Calculated properties

## gas-phase dissociation BCl3(NMe3) → BCl2(NMe3) + Cl
CCSD(T)//ωB97X-D3(BJ) results
remark: not checked against measurements
bond cleavage energy at 0 K: 4.95 eV

## gas-phase dissociation BMe3(thf) → BMe3 + THF, thf: tetrahydrofuran
B2GP-PLYP-D3(BJ)//ωB97X-D3(BJ) results
remark: not checked against measurements
bond cleavage energy at 0 K: 0.28 eV

## gas-phase dissociation WCl4(OiPr)2 → WCl3(OiPr)2 + Cl
r2SCAN-D4//ωB97X-D3(BJ) results
remark: not checked against measurements
bond cleavage energy at 0 K: 2.93 eV

## the gas-phase dissociation Ti(NEt2)4 → Ti(NEt2)3 + NEt2
B2GP-PLYP-D3(BJ)//ωB97X-D3(BJ) results
remark: not checked against measurements
bond cleavage energy at 0 K: 3.59 eV

## the gas-phase dissociation ScPhCl2 → ScPhCl + Cl
ωB97M-V//ωB97X-D3(BJ) results
remark: not checked against measurements
bond cleavage energy at 0 K: 5.23 eV

## gas-phase dissociation YCl3(thf) → YCl2(thf) + Cl, thf: tetrahydrofuran
B2GP-PLYP-D3(BJ)//ωB97X-D3(BJ) results
remark: not checked against measurements
bond cleavage energy at 0 K: 5.70 eV

## gas-phase dissociation TeCl(OSiMe3) → Te(OSiMe3) + Cl
B2GP-PLYP-D3(BJ)//ωB97X-D3(BJ) results
remark: not checked against measurements
bond cleavage energy at 0 K: 2.64 eV

## gas-phase dissociation SnCl2(SMe2) → SnCl(SMe2) + Cl
CCSD(T)//ωB97X-D3(BJ) results
remark: not checked against measurements
bond cleavage energy at 0 K: 4.02 eV

## gas-phase dissociation Sc(NH2)(OEt)2 → Sc(OEt)2 + NH2
ωB97M-V//ωB97X-D3(BJ) results
remark: not checked against measurements
bond cleavage energy at 0 K: 4.26 eV

## gas-phase dissociation Zr(iPr)Cl3 → Zr(iPr)Cl2 + Cl
CCSD(T)//ωB97X-D3(BJ) results
remark: not checked against measurements
bond cleavage energy at 0 K: 5.07 eV

## gas-phase dissociation CoCp(py) → CoCp + pyridine, py: pyridine
PBE0-D3(BJ)//ωB97X-D3(BJ) results
remark: not checked against measurements
bond cleavage energy at 0 K: 1.50 eV

## the gas-phase dissociation BCl2(iPr-amd) → BCl(iPr-amd) + Cl, iPr-amd: N,N'-diisopropylacetamidinato
r2SCAN-D4//ωB97X-D3(BJ) results
remark: not checked against measurements
bond cleavage energy at 0 K: 4.36 eV

## gas-phase dissociation Nb(iPr)Cl4 → Nb(iPr)Cl3 + Cl
ωB97M-V//ωB97X-D3(BJ) results
remark: not checked against measurements
bond cleavage energy at 0 K: 3.03 eV

## gas-phase dissociation WCl5(OtBu) → WCl5 + OtBu
r2SCAN-D4//ωB97X-D3(BJ) results
remark: not checked against measurements
bond cleavage energy at 0 K: 3.13 eV

## gas-phase dissociation GeMe2(NMe2) → GeMe(NMe2) + CH3
CCSD(T)//ωB97X-D3(BJ) results
remark: not checked against measurements
bond cleavage energy at 0 K: 1.43 eV

## the gas-phase dissociation Mo(CO)5(py) → Mo(CO)5 + pyridine, py: pyridine
PBE0-D3(BJ)//ωB97X-D3(BJ) results
remark: not checked against measurements
bond cleavage energy at 0 K: 1.41 eV